Relaxed structures from a DFT study of the reaction HCOOH* → HCOO* + H* on Ir(211) precovered with 9.1 CO per nm²

They can include metastable forms and reference structures, such as a clean host or a free molecule. Learned potentials proposed many of the starting structures, and made any amorphous part.

A slab (C10Ir72O10), relaxed in rev-vdW-DF2 with the first 36 atoms held:
92
Lattice="10.5678 0 0 -2.1136 10.3543 0 0 0 25" pbc="T T F"
Ir 9.511 0.863 6
Ir 7.397 2.589 6
Ir 5.284 4.314 6
Ir 3.17 6.04 6
Ir 1.057 7.766 6
Ir -1.057 9.492 6
Ir 3.523 0 6.788
Ir 1.409 1.726 6.788
Ir -0.705 3.451 6.788
Ir 7.75 5.177 6.788
Ir 5.636 6.903 6.788
Ir 3.523 8.629 6.788
Ir 5.988 0.863 7.575
Ir 3.875 2.589 7.575
Ir 1.761 4.314 7.575
Ir -0.352 6.04 7.575
Ir 8.102 7.766 7.575
Ir 5.988 9.492 7.575
Ir 0 0 8.363
Ir 8.454 1.726 8.363
Ir 6.341 3.451 8.363
Ir 4.227 5.177 8.363
Ir 2.114 6.903 8.363
Ir 0 8.629 8.363
Ir 2.466 0.863 9.151
Ir 0.352 2.589 9.151
Ir 8.806 4.314 9.151
Ir 6.693 6.04 9.151
Ir 4.579 7.766 9.151
Ir 2.466 9.492 9.151
Ir 7.045 0 9.938
Ir 4.932 1.726 9.938
Ir 2.818 3.451 9.938
Ir 0.705 5.177 9.938
Ir -1.409 6.903 9.938
Ir 7.045 8.629 9.938
Ir 9.502 0.851 10.715
Ir 7.394 2.579 10.709
Ir 5.277 4.298 10.7
Ir 3.156 6.03 10.7
Ir 1.048 7.761 10.709
Ir -1.066 9.48 10.715
Ir 1.398 1.713 11.506
Ir 9.851 3.442 11.517
Ir 7.75 5.159 11.474
Ir 5.631 6.896 11.459
Ir 3.505 8.625 11.474
Ir 1.402 10.341 11.517
Ir 5.981 0.856 12.301
Ir 3.868 2.58 12.297
Ir 1.754 4.306 12.297
Ir -0.358 6.031 12.301
Ir 8.114 7.768 12.294
Ir 5.988 9.504 12.294
Ir 8.44 1.722 13.051
Ir 6.322 3.461 13.075
Ir 4.239 5.192 13.075
Ir 2.127 6.886 13.075
Ir -0.001 8.614 13.051
Ir 8.447 10.345 13.062
Ir 6.654 6.029 13.751
Ir 4.576 7.726 13.751
Ir 2.438 0.82 13.959
Ir 0.316 2.553 13.959
Ir 8.727 4.291 13.984
Ir 2.458 9.409 13.984
Ir 7.084 0.021 14.592
Ir 4.945 1.731 14.601
Ir 2.896 3.546 14.6
Ir 0.707 5.192 14.601
Ir -1.396 6.945 14.592
Ir 6.97 8.537 14.623
C 2.135 0.341 15.724
C -0.094 2.161 15.724
C 8.116 4.038 15.717
C 2.332 8.76 15.717
C 3.497 4.283 16.198
C 7.406 0.342 16.4
C -1.146 7.325 16.4
C 6.688 8.191 16.432
C 4.926 1.802 16.464
C 0.781 5.187 16.464
O 1.983 0.053 16.831
O -0.346 1.956 16.831
O 7.73 3.905 16.797
O 2.276 8.354 16.797
O 3.938 4.823 17.12
O 7.633 0.568 17.51
O -0.97 7.593 17.51
O 6.473 7.929 17.535
O 4.891 1.835 17.619
O 0.821 5.161 17.619
